| formula | symmetry | method | result |
|---|---|---|---|
| PuBi₂ intermetallic | Cmcm | r²SCAN+rVV10 | plasma frequency 3.12 eV; rms Fermi velocity 3.57 ×10⁵ m/s; resistivity times mean free path 22.1 ×10⁻¹⁶ Ω m²; lowest plasma frequency 1.18 eV; highest plasma frequency 3.94 eV; resistivity times mean free path along best axis 13.9 ×10⁻¹⁶ Ω m² |
| C₁₄H₁₀N₂O | P1̄ | r²SCAN+rVV10 shifted to the HSE06 gap | refractive index at long wavelengths 1.89; electronic permittivity 3.56; refractive index at 589 nm 1.97; birefringence at long wavelengths 0.519; birefringence at 589 nm 0.618; Abbe number 13 |